DFT results

When spinel HgIn2S4 is calculated with Pollmann-Büttner model on r2SCAN, with the ions' screening, across the indirect gap, the indirect-exciton binding energy E_b with phonon screening included is 0.0039 eV.
We ran r2SCAN+rVV10 on CsCl-type ITl and found that its indirect-exciton binding energy E_b with phonon screening included is 0.0143 eV, its ground-state exciton binding energy including lattice screening is 0.0143 eV, its radius of the lowest excitonic state with phonon screening is 20.7 Å, its upper phonon energy cutoff capturing nine-tenths of the lattice contribution to screening is 11 meV, its relative reduction in the lowest exciton's binding energy due to phonon screening is 78 % and its E_b(direct exciton)/ħω(highest polar phonons) is 0.52.
When rock-salt BaSe (Fm-3m) is calculated with r2SCAN+rVV10, the indirect-exciton binding energy E_b with phonon screening included is 0.0669 eV, the ground-state exciton binding energy including lattice screening is 0.0669 eV, the radius of the lowest excitonic state with phonon screening is 11.7 Å, the relative decrease in exciton binding energy from phonon screening (lowest exciton, direct or indirect) is 52 % and the upper phonon energy cutoff capturing nine-tenths of the lattice contribution to screening is 22 meV.
When SrCaO2 (R-3m) is calculated with r2SCAN+rVV10, the indirect-exciton binding energy E_b with phonon screening included is 0.1138 eV, the ground-state exciton binding energy including lattice screening is 0.1138 eV, the radius of the lowest excitonic state with phonon screening is 6.3 Å, the relative reduction in the lowest exciton's binding energy due to phonon screening is 69 % and the upper phonon energy cutoff capturing nine-tenths of the lattice contribution to screening is 65 meV.
When Be2Cs2O3 (P21/c, no. 14) is calculated with r2SCAN+rVV10, the indirect-exciton binding energy E_b with phonon screening included is 0.4140 eV, the ground-state exciton binding energy including lattice screening is 0.4140 eV, the radius of the lowest excitonic state with phonon screening is 3.6 Å, the relative reduction in the lowest exciton's binding energy due to phonon screening is 49 % and the upper phonon energy cutoff capturing nine-tenths of the lattice contribution to screening is 122 meV.
When cubic BaO3Zr is calculated with r2SCAN+rVV10, the indirect-exciton binding energy E_b with phonon screening included is 0.0123 eV, the ground-state exciton binding energy including lattice screening is 0.0123 eV, the radius of the lowest excitonic state with phonon screening is 10.2 Å, the relative reduction in the lowest exciton's binding energy due to phonon screening is 95 % and the upper phonon energy cutoff capturing nine-tenths of the lattice contribution to screening is 87 meV.